Calculated properties

- NbMoPd (P4/nmm), -2% biaxial strain in the (001) plane: PBEsol density of electronic states g(E) within roughly 0.2 eV on either side of the Fermi level 0.656 states/eV per atom, energy difference ΔE with respect to the unstrained lattice 12.71 meV atom⁻¹, average of the two in-plane principal stresses (tension taken as positive) -6.330 GPa
- Pd2Si (P-62m): BEEF-vdW density of electronic states g(E) within roughly 0.2 eV on either side of the Fermi level 0.222 states/eV per atom
- Ti4Zn (I4/mmm), -2.4% biaxial strain in the (100) plane: r²SCAN density of electronic states g(E) within roughly 0.2 eV on either side of the Fermi level 1.189 states/eV per atom, energy difference ΔE with respect to the unstrained lattice 12.44 meV atom⁻¹, average of the two in-plane principal stresses (tension taken as positive) -4.777 GPa
- NiZnAs (F-43m): HSE06 density of electronic states g(E) within roughly 0.2 eV on either side of the Fermi level 0.340 states/eV per atom, Fermi velocity averaged over the Fermi surface 8.773 10⁵ m/s